NbAlPb₂O₆ (Fm3̄m, No. 225) by DFT-PBEsol → B0 186 GPa